Computed values

r²SCAN+rVV10 run on cesium yttrium telluride CsYTe2 (R-3m, No. 166) finished: V/N = 38.9 Å³/atom